Calculated properties

Formula; Case; Theory; Remark; Result
O vacancy with 2 H atoms added near the interface between orthorhombic HfO2(100) and amorphous SiO2; at a depth of 0.7 Å in orthorhombic HfO2, measured from interface 1; HISS; "one site in one model; a lower state of another sort isn't counted; the passivant doesn't stay bonded at the defect; its depth differs with its charge; not checked against measurements"; binding energy (positive if bound) relative to 2 free H atoms (Fermi level at the VBM of orthorhombic HfO2) 11.53 eV
an O vacancy with added 2 H near the interface of Al2O3 on 4H-SiC(0001); 0.8 Å into the amorphous Al2O3 from interface 1, the Si face, (0001), of 4H-SiC against Al2O3; HISS; "one site in one model; includes a wider rearrangement of the stack; not checked against measurements"; "total binding energy with respect to 2 isolated H atoms (positive = stable), with the charge state held at 0 4.60 eV; binding energy (positive if bound) relative to 2 free H atoms (Fermi level at mid-gap of 4H-SiC) 5.27 eV; binding energy (positive if bound) relative to 2 free H atoms (Fermi level at the CBM of 4H-SiC) 4.60 eV"